Computed values

According to DFT (PBEsol), NaMnH$_{3}$ (Pm$\bar{3}$m) ((111)-plane biaxial strain: +1.5%, cell clamped out of plane) (remark: not the ground state) has a maximum local spin moment of 3.802 Bohr magnetons, an E$_{strained}$ − E$_{unstrained}$ of 1.472 meV atom⁻¹ and a ⟨σ$_{∥}$⟩ (tension positive) of 1.748 GPa.
At the DFT (r2SCAN) level, KLaHfO4 (P4/nmm) shows a bulk elastic modulus of 97 GPa.